Computed values

According to r²SCAN+rVV10, BRuSr in P4/nmm has a Sr-4d N(E_F) per eV per Sr atom of 0.61, a Ru-4d N(E_F) per eV per Ru atom of 0.69 and a B-2p N(E_F) per eV per B atom of 0.19.
According to r²SCAN, 5H-AlCaSi in P-6m2 has a Ca-3d N(E_F) per eV per Ca atom of 0.51, an Al-3p N(E_F) per eV per Al atom of 0.23 and a Si-3p N(E_F) per eV per Si atom of 0.17.
At the r²SCAN level, AlBaPd₂ in Pmmn shows a Ba-5d N(E_F) per eV per Ba atom of 0.29, a Pd-4d N(E_F) per eV per Pd atom of 0.11 and an Al-3p N(E_F) per eV per Al atom of 0.51.
At the r²SCAN+rVV10 level, Mn₂S₆V in C2/m shows a Mn-3d N(E_F) per eV per Mn atom of 0.21, a V-3d N(E_F) per eV per V atom of 1.81 and a S-3p N(E_F) per eV per S atom of 0.26.
According to r²SCAN, MgPd₂Sb₂ in Pmmn has a Pd-4d N(E_F) per eV per Pd atom of 0.29, a Sb-5s N(E_F) per eV per Sb atom of 0.12 and a Sb-5p N(E_F) per eV per Sb atom of 0.65.
At the r²SCAN level, GaSi₃Y₄ in Pmm2 shows an Y-4d N(E_F) per eV per Y atom of 0.74, a Ga-4s N(E_F) per eV per Ga atom of 0.011, a Ga-4p N(E_F) per eV per Ga atom of 0.24 and a Si-3p N(E_F) per eV per Si atom of 0.15.
According to r²SCAN, PtSrZn₂ in Cmcm has a Sr-4d N(E_F) per eV per Sr atom of 0.63, a Pt-5d N(E_F) per eV per Pt atom of 0.18 and a Zn-3d N(E_F) per eV per Zn atom of 0.008.
At the r²SCAN level, CIn₂OZr₄ in P-3m1 shows a Zr-4d N(E_F) per eV per Zr atom of 0.74, an In-5s N(E_F) per eV per In atom of 0.025, an In-5p N(E_F) per eV per In atom of 0.21, a C-2p N(E_F) per eV per C atom of 0.045 and an O-2p N(E_F) per eV per O atom of 0.23.